Computed values

DD-RSH-CAM predicts that a Nb dopant on a Ta site (NbTa) in ferroelectric LiTaO3 in No. 161 has a nearest-neighbour distance dNN of Nb (neighbour: O), charge -1 of 1.90 Å, a Δr(Nb) from the lattice site, q = -1 of 0.06 Å, a nearest-neighbour distance dNN of Nb (neighbour: O), charge -2 of 2.04 Å and a Δr(Nb) from the lattice site, q = -2 of 0.08 Å.